Task: estimate the rev-vdW-DF2//r2SCAN+rVV10 result for the reaction O-[C3H9Si]* + AlEt3 → O-AlEt2* + [C3H9Si]Et (AlEt3 = triethylaluminium) at a full inhibitor layer of (dimethylamino)trimethylsilane (bound by SiMe3(NMe2) + H* → SiC3H9* + C2H7N; 0.7 per nm²) on methylated a-SiO2 representing SiOCH, with surface densities of 2.8 nm⁻² for Si-CH3 and 1.4 nm⁻² for OH (1.45 nm² supercell) (remark: not checked against measurements; one patch of a glass that a learned potential made; the slab may have a lower form).
Answer: ΔE‡ relative to the separated reactants 0.90 eV, energy barrier with respect to the adsorbed state 1.57 eV, ΔE_rxn (separated reactants → adsorbed products) -1.01 eV and ΔE_r for non-interacting reactants going to non-interacting products -0.70 eV

Q: What does HSE06-D3(BJ)//r2SCAN+rVV10 give for the reaction [C2H3O2]* + Ru(dmpd)2 → dmpd* + [C2H3O2]Ru(dmpd) (Ru(dmpd)2 = bis(2,4-dimethylpentadienyl)ruthenium) at a full inhibitor layer of acetic acid (bound by AcOH + NH2* → C2H3O2* + NH3; 4.3 per nm²) on amorphous Si3N4 with 4.3 NH2 and 4.3 NH per nm² (1.16 nm² cell) (remark: not checked against measurements; from a constrained structure, not a true saddle; its edge-sharing tetrahedra may be unusually reactive; one patch of a glass that a learned potential made; the slab has a lower form)?
A: The ΔE‡ relative to the separated reactants is 5.13 eV and the energy barrier with respect to the adsorbed state is 5.90 eV.

Task: estimate the r2SCAN+rVV10 result for the reaction [C2H5O]* + MoO2Cl2 → Cl* + [C2H5O]MoO2Cl at a full inhibitor layer of ethanol (bound by EtOH → C2H5O* + H*; 5.1 per nm²) on bare C54-TiSi2(001) slab (1.57 nm² supercell) (remark: not checked against measurements; from a constrained structure, not a true saddle; the slab has a lower form; the top may be a constrained point on the way into the layer).
Answer: ΔE‡ relative to the separated reactants -0.33 eV and energy barrier with respect to the adsorbed state 0.23 eV

Task: estimate the rev-vdW-DF2 on r2SCAN+rVV10 geometries result for the reaction Si-CH3 + NH3 → Si-NH2 + CH4 of one molecule with one Si-CH3 bond in amorphous carbon-doped silicon oxide (SiCOH) with a methyl/Si molar ratio of two thirds (represented by Si27C18O45H54) (average of 3 typical bonds) (remark: barely checked against measurements; the glass is a bond-switching model; probably about 0.2 eV too low, to judge by coupled cluster on molecules).
Answer: TS energy (relative to the isolated molecule and bare glass) 2.24 eV and barrier height from the molecule's lowest-energy configuration adjacent to the bond 2.46 eV

Task: estimate the PBE0-D3(BJ) on r2SCAN+rVV10 geometries result for the reaction Si-O + H2O → Si-OH + H-O of one molecule with one Si-O bond in phosphosilicate glass (P/Si molar ratio 0.125, simulated as Si32P4O74) (for one representative 1.62 Å Si–O bond, attacked Si coordinated by 4 O, leaving O by 2 Si, Si–O–Si angle 137°) (remark: barely checked against measurements; the glass is a bond-switching model; probably about 0.2 eV too low, to judge by coupled cluster on molecules; includes a lasting rearrangement of the glass).
Answer: TS energy (relative to the isolated molecule and bare glass) 1.51 eV

Task: estimate the optB88-vdW//r2SCAN+rVV10 result for the reaction Ru(tmm)(CO)3 → Ru(CO)3* + tmm* (Ru(tmm)(CO)3 = tricarbonyl(trimethylenemethane)ruthenium) at a full inhibitor layer of butylphosphonic acid (bound by BuPO3H2 → PC4H10O3* + ½ H2; 5.4 per nm²) on bare Cu(111) (1.48 nm² cell) (remark: not checked against measurements; a surface atom is drawn up, over an unknown barrier; from a constrained structure, not a true saddle; its electronic state is in doubt).
Answer: ΔE‡ relative to the separated reactants 2.55 eV, energy barrier with respect to the adsorbed state 3.05 eV and shift of the transition-state energy by the inhibitor, inhibited less uninhibited surface, each at its best site 2.65 eV

Task: estimate the r2SCAN on r2SCAN+rVV10 geometries result for the reaction Si-F + H2O → Si-OH + HF of one molecule with one Si-F bond in FSG dielectric (SiOF) with [F] = 7 at.% (Si36F8O68) (local environment of one 1.58 Å bond selected for an energetically low transition state: target Si linked to 1 F and 3 O, outgoing F to 1 Si) (remark: barely checked against measurements; the glass is a bond-switching model; probably about 0.2 eV too low, to judge by coupled cluster on molecules).
Answer: TS energy (relative to the isolated molecule and bare glass) 0.82 eV and barrier height from the molecule's lowest-energy configuration adjacent to the bond 0.39 eV

Q: What does r2SCAN+rVV10 give for the reaction O-H* + MoOF4 → O-MoF4(OH)* on amorphous Ta2O5 with 4.7 OH per nm² (1.27 nm² cell) (remark: this method missed its lab check on barriers; a lower path may exist; a proton moves first, over the path's highest saddle; one patch of a glass that a learned potential made; other bonds change too; the slab has a lower form)?
A: The transition-state energy (relative to the separated reactants, after a proton's move) is -1.41 eV.

Task: estimate the ωB97M-V//r2SCAN+rVV10 result for the reaction O-H* + Ru(EtCp)2 → O-Ru(EtCp)* + EtCpH (Ru(EtCp)2 = bis(ethylcyclopentadienyl)ruthenium) at a full inhibitor layer of butanal (bound by butanal + H* → C4H9O*; 3.0 per nm²), less one molecule per cell, on hydroxylated monoclinic ZrO2(-111), with 4.5 bridging OH per nm² (1.33 nm² cell) (remark: not checked against measurements; an unconfirmed saddle).
Answer: ΔE‡ relative to the separated reactants 1.48 eV, energy barrier with respect to the adsorbed state 2.80 eV and shift of the transition-state energy by the inhibitor, inhibited less uninhibited surface, each at its best site 0.47 eV

Task: estimate the rev-vdW-DF2//r2SCAN+rVV10 result for the reaction O-H* + HfCp2Me2 → O-Hf(C5H5)2Me* + CH4 (HfCp2Me2 = bis(cyclopentadienyl)dimethylhafnium) at a full inhibitor layer of bis(dimethylamino)dimethylsilane (bound by SiMe2(NMe2)2 + H* → SiC4H12N* + C2H7N; 1.7 per nm²) on a-HfO2 (6.7 OH/nm²) (1.19 nm² supercell) (remark: not checked against measurements; one patch of a glass that a learned potential made).
Answer: ΔE‡ relative to the separated reactants 1.63 eV, energy barrier with respect to the adsorbed state 2.15 eV, shift of the transition-state energy by the inhibitor, inhibited less uninhibited surface, each at its best site 1.90 eV, ΔE_rxn (separated reactants → adsorbed products) -0.29 eV and ΔE_r for non-interacting reactants going to non-interacting products -0.50 eV

Task: estimate the rev-vdW-DF2//r2SCAN+rVV10 result for the reaction AlMe3 → C3H8Al* + H* (by C-H scission; AlMe3 = trimethylaluminium) at a full inhibitor layer of bis(dimethylamino)dimethylsilane (bound by SiMe2(NMe2)2 → SiC4H12N* + C2H6N*; 1.3 per nm²) on bare (110) face of tungsten (1.48 nm² supercell) (remark: not checked against measurements; a higher saddle may lie on the way; from a constrained structure, not a true saddle; the top may be a constrained point on the way into the layer).
Answer: ΔE‡ relative to the separated reactants 0.20 eV and shift of the transition-state energy by the inhibitor, inhibited less uninhibited surface, each at its best site 1.61 eV

Q: What does rev-vdW-DF2//r2SCAN+rVV10 give for the reaction MoCl5 → MoCl4* + Cl* at a full inhibitor layer of butanethiol (bound by BuSH + OH* → C4H9S* + H2O; 2.7 per nm²), less one molecule per cell, on a-TiO2 (4.1 OH/nm²) (1.46 nm² supercell) (remark: not checked against measurements; from a constrained structure, not a true saddle; one patch of a glass that a learned potential made; the top may be a constrained point on the way into the layer)?
A: The ΔE‡ relative to the separated reactants is -0.35 eV and the shift of the transition-state energy by the inhibitor, inhibited less uninhibited surface, each at its best site is 0.76 eV.

Q: What does HSE06-D3(BJ)//r2SCAN+rVV10 give for the reaction O-H* + MoCl5 → O-MoCl4* + HCl at a full inhibitor layer of (dimethylamino)trimethylsilane (bound by SiMe3(NMe2) + H* → SiC3H9* + C2H7N; 2.5 per nm²) on amorphous Si2N2O with surface coverages of 1.7 nm⁻² for NH2, 3.4 nm⁻² for OH and 3.4 nm⁻² for NH (1.18 nm² supercell) (remark: not checked against measurements; its edge-sharing tetrahedra may be unusually reactive; one patch of a glass that a learned potential made; the slab has a lower form)?
A: The ΔE‡ relative to the separated reactants is 1.80 eV, the shift of the transition-state energy by the inhibitor, inhibited less uninhibited surface, each at its best site is 2.88 eV, the ΔE_rxn (separated reactants → adsorbed products) is 1.06 eV and the ΔE_r for non-interacting reactants going to non-interacting products is 0.71 eV.

Task: estimate the RPBE//r2SCAN+rVV10 result for the reaction MoO2Cl2 → MoO2Cl* + Cl* on bare Ir(111) (1.02 nm² cell) (remark: r2SCAN+rVV10 missed its lab check on barriers; a higher saddle may lie on the way).
Answer: ΔE‡ relative to the separated reactants -0.23 eV and maximum barrier from a local minimum on the reaction path 0.01 eV

Q: What does HSE06-D3(BJ)//r2SCAN+rVV10 give for the reaction O-H* + MoO2Cl2 → O-MoO2Cl* + HCl at a full inhibitor layer of acetylacetone (enol) (bound by Hacac + OH* → C5H7O2* + H2O; 3.6 per nm²), less one molecule per cell, on a-Al2O3 (7.2 OH/nm²) (1.11 nm² supercell) (remark: not checked against measurements; one patch of a glass that a learned potential made; the slab has a lower form; the top may be a constrained point on the way into the layer)?
A: The ΔE‡ relative to the separated reactants is -0.22 eV.

Task: estimate the r2SCAN+rVV10 result for the reaction Si-Si + H2O → Si-OH + H-Si of one molecule with one Si-Si bond in amorphous Si52N56H16 (a model of Si-rich SiN:H at 13 at.% H concentration) (reaction at one typical bond 2.5 Å long, with 3 N and 1 Si around the attacked silicon and 3 N and 1 Si around the outgoing one, whose remaining bonds lie 81°, 109° and 133° from the reacting bond) (remark: barely checked against measurements; the glass is a bond-switching model; probably about 0.2 eV too low, to judge by coupled cluster on molecules; the attacked bond doesn't fully break).
Answer: TS energy (relative to the isolated molecule and bare glass) 1.47 eV and barrier height from the molecule's lowest-energy configuration adjacent to the bond 2.20 eV

Q: What does HSE06-D3(BJ)//r2SCAN+rVV10 give for the reaction O-[C3H9Si]* + HfCl4 → O-HfCl3* + [C3H9Si]Cl at a full inhibitor layer of (dimethylamino)trimethylsilane (bound by SiMe3(NMe2) + H* → SiC3H9* + C2H7N; 2.8 per nm²) on Cu2O(100) surface bearing 5.6 bridging OH groups per nm², representing the native oxide of copper (1.43 nm² supercell) (remark: not checked against measurements)?
A: The ΔE‡ relative to the separated reactants is 1.89 eV and the energy barrier with respect to the adsorbed state is 2.38 eV.

Q: What does r2SCAN+rVV10 give for the reaction Ru(dmbd)(CO)3 → C9H9O3Ru* + H* (by C-H scission; Ru(dmbd)(CO)3 = tricarbonyl(2,3-dimethylbutadiene)ruthenium) at a full inhibitor layer of butylphosphonic acid (bound by BuPO3H2 → PC4H10O3* + ½ H2; 5.7 per nm²), less one molecule per cell, on bare (0001) face of ruthenium (1.57 nm² supercell) (remark: not checked against measurements; from a constrained structure, not a true saddle; the reference layer relaxed to a lower form)?
A: The ΔE‡ relative to the separated reactants is 3.17 eV, the energy barrier with respect to the adsorbed state is 3.61 eV and the shift of the transition-state energy by the inhibitor, inhibited less uninhibited surface, each at its best site is 7.02 eV.

Task: estimate the rev-vdW-DF2//r2SCAN+rVV10 result for the reaction MoO2(acac)2 → C10H13MoO6* + H* (by C-H scission; MoO2(acac)2 = bis(acetylacetonato)dioxomolybdenum) at a full inhibitor layer of (dimethylamino)trimethylsilane (bound by SiMe3(NMe2) → SiC5H14N* + ½ H2; 2.0 per nm²) on bare (110) face of molybdenum (1.54 nm² supercell) (remark: not checked against measurements; a higher saddle may lie on the way; an unconfirmed saddle; the inhibitors move aside, over an unknown barrier).
Answer: ΔE‡ relative to the separated reactants -2.58 eV, energy barrier with respect to the adsorbed state 0.29 eV and shift of the transition-state energy by the inhibitor, inhibited less uninhibited surface, each at its best site 3.25 eV

Q: What does optB88-vdW//r2SCAN+rVV10 give for the reaction Ru(EtCp)2 → C14H17Ru* + H* (by C-H scission, and then H2O leaves to the gas; Ru(EtCp)2 = bis(ethylcyclopentadienyl)ruthenium) at a full inhibitor layer of acetylacetone (enol) (bound by Hacac + OH* → C5H7O2* + H2O; 2.8 per nm²), less one molecule per cell, on wurtzite CoO(0001) with 5.7 bridging OH per nm² (a model of cobalt's native oxide) (1.40 nm² cell) (remark: not checked against measurements; an unconfirmed saddle; this method nearly closes the oxide's gap)?
A: The ΔE‡ relative to the separated reactants is 0.21 eV, the energy barrier with respect to the adsorbed state is 1.23 eV and the shift of the transition-state energy by the inhibitor, inhibited less uninhibited surface, each at its best site is 0.24 eV.

Q: What does rev-vdW-DF2 on r2SCAN+rVV10 geometries give for the reaction Al-O + H2O → Al-OH + H-O of one molecule with one Al-O bond in HfAl2O5 in the amorphous state (for one 1.71 Å Al–O bond chosen for a low-energy transition state, attacked Al bonded to 4 O, leaving O bonded to 2 Al and 1 Hf at 123° and 128° to that bond) (remark: barely checked against measurements; a learned potential made the glass; other bonds change too; probably about 0.2 eV too low, to judge by coupled cluster on molecules; the search is unsure in glasses with a metal; the attacked bond doesn't fully break)?
A: The TS energy (relative to the isolated molecule and bare glass) is 0.22 eV and the barrier height from the molecule's lowest-energy configuration adjacent to the bond is 0.53 eV.

Task: estimate the PBE0-D3(BJ) on r2SCAN+rVV10 geometries result for the reaction B-N + H2O → B-OH + H-N of one molecule with one B-N bond in amorphous SiBCN with 8% H (modelled as Si28B24N54C8H10) (at one 1.51 Å bond picked as typical, with the attacked B bonded to 2 N and 1 C, and the leaving N to 1 B and 2 Si at angles of 124° and 140° to the bond) (remark: barely checked against measurements; the glass is a bond-switching model; this glass's gap and easiest reactions may be those of defects; probably about 0.2 eV too low, to judge by coupled cluster on molecules).
Answer: TS energy (relative to the isolated molecule and bare glass) 0.89 eV and barrier height from the molecule's lowest-energy configuration adjacent to the bond 1.39 eV

Task: estimate the r2SCAN+rVV10 result for the reaction [C2H3O2]* + Ru(dmbd)(CO)3 → [C2H3O2]Ru(dmbd)(CO)2* + CO (Ru(dmbd)(CO)3 = tricarbonyl(2,3-dimethylbutadiene)ruthenium) at a full inhibitor layer of acetic acid (bound by AcOH → C2H3O2* + ½ H2; 5.6 per nm²) on pristine TiN(100) (1.78 nm² supercell) (remark: not checked against measurements; from a constrained structure, not a true saddle).
Answer: ΔE‡ relative to the separated reactants 3.78 eV

Q: What does rev-vdW-DF2 on r2SCAN+rVV10 geometries give for the reaction As-As + H2O → As-OH + H-As of one molecule with one As-As bond in amorphous As2Se3 (lowest found in a search over such bonds) (remark: barely checked against measurements; a learned potential made the glass; probably about 0.2 eV too low, to judge by coupled cluster on molecules; a higher saddle may lie on the way)?
A: The TS energy (relative to the isolated molecule and bare glass) is 0.86 eV.